Computed values

Formula, Symmetry, System, Theory, Net spin moment of the cell [μB], Largest spin moment on one atom [μB]
PdSe2O5, C2/c, "indium incorporated on the selenium sublattice, 1 in 8", r2SCAN+rVV10, 1, 0.389